Calculated properties

[DFT-LDA] hexagonal NbS8W3 in #187, Sb replacing S (Sb_S) (site 3 of 4), sublattice concentration 1/24 (remark: doubtful: it includes the strain energy of another functional's geometry): substitution energy = 3.1 eV
[vdW-DF-cx] trigonal INTa in #156, two-dimensional crystal, 1L: cleavage energy = 0.5 J/m2
[DFT-LDA] rhombohedral Mg2O6SnTi in #146, neutral Sn vacancy (V_Sn), supercell of 40 atoms: computed widest gap near the Fermi level = 2.531 eV, computed gap between filled and empty levels = 0.000 eV
[DFT (PBE)] trigonal Fe2Ni9Pt in #164: elastic constant C13 = 114.4 GPa, elastic constant C33 = 359.6 GPa, elastic constant C44 = 76.26 GPa, largest spin moment on one atom = 2.930 μB, Poisson's ratio (Hill average) = 0.301, longitudinal speed of sound in a polycrystal = 5.638 km/s
[DFT (PBEsol)] PtPdSe4 in P21/c, (010) surface, 5.9 Å film: mean distance to the nearest neighbour = 2.374 Å, distance between the film's outermost nuclei = 4.651 Å, shortest distance between two atoms = 2.369 Å
[DFT-LDA] zinc-blende BN, C replacing N (C_N), sublattice concentration 1/27 (remark: doubtful: it includes the strain energy of another functional's geometry): substitution energy = 5.3 eV
[DFT (PBE)] t-O2Zr, (1 0 0) surface plane, t_film = 5.4 Å: electron affinity = 2.1 eV [measured: O2Zr (phase not stated): electron affinity = 2.07 eV]
[DFT (PBEsol)] trigonal N3Ti2Zr in #164, Ta replacing Zr (Ta_Zr), sublattice concentration 1/4: density of states within about 0.4 eV of the Fermi level = 0.395 states/eV per atom
[MACE-MPA-0 (machine-learned potential)] rhombohedral Al4As3BiO12 in #160: energy of mixing from BiAlO3 and AsAlO3 in the R3m structure = 11.57 meV/atom
[r2SCAN meta-GGA] CW, (11-20) surface slab, thickness ~9 Å, As replacing the outermost C atoms: density of states within about 0.2 eV of the Fermi level = 0.435 states/eV per atom
[PET-OMat-S+D3(BJ) (machine-learned potential)] orthorhombic Al4P3Sb in #38, neutral Sb on the Al site (Sb_Al) (next to 2 P and 2 Sb), 32-atom cell, chemical potentials of the pure elements: formation energy = 2.1 eV
[DFT (PBEsol)] orthorhombic HfN3TiZr in #44, (0 1 0) surface plane, t_film = 6.7 Å: work function = 2.5 eV
[WC] trigonal Al3AsNP in #156, (11-20) surface plane, t_film = 3.7 Å: computed smallest direct gap = 1.654 eV
[DFT (PBE)] FeAl in Pm-3m, (110) surface, 4.1 Å film: work function = 4.4 eV
[rSCAN] monoclinic Ge3N8Si2Sn in #6, In replacing Si (In_Si) (site 1 of 2), sublattice concentration 1/4 (remark: doubtful: it includes the strain energy of another functional's geometry): substitution energy = 4.4 eV
[HSE06 hybrid DFT] tetragonal Mg5S4Te in #119, (1 0 0) surface plane, t_film = 6.2 Å: electron affinity = 2.8 eV
[r2SCAN meta-GGA] wurtzite InN in P63mc, C substituting for N, 1 in 18: substitution energy = 3.3 eV
[DFT-LDA] Pb2SeTe in R-3m, (11-20) surface, 6.8 Å film (remark: doubtful: it includes the strain energy of another functional's geometry): surface energy = 0.7 J/m2
[MACE-MPA-0 (machine-learned potential)] Zn3BN3 in P4/mmm, neutral B vacancy, 28-atom cell, from the pure elements: formation energy = 3.3 eV
[PBE+D4] rhombohedral GaInN2 in #160, neutral interstitial Ga (Ga_i), 28-atom cell, chemical potentials of the pure elements (remark: doubtful: it includes the strain energy of another functional's geometry): formation energy = 4.7 eV
[DFT (PBEsol)] monoclinic Ge3O8Si in #5, Cl replacing O (Cl_O) (site 2 of 4), with 12.5% chlorine: net spin moment of the cell = 1 μB, largest spin moment on one atom = 0.215 μB
[r2SCAN+D3(BJ)-ATM] trigonal CuPd3Sn4 in #164: computed band gap = 0.0 eV
[DFT (PBE)] rhombohedral As4FeNi in #166, Si replacing As (Si_As) (4-fold site), sublattice concentration 1/16: density of states within about 0.4 eV of the Fermi level = 0.549 states/eV per atom
[DFT-LDA] trigonal CN2Ti2Zr in #156, (11-20) surface plane, t_film = 6.2 Å (remark: doubtful: it includes the strain energy of another functional's geometry): surface energy = 3.4 J/m2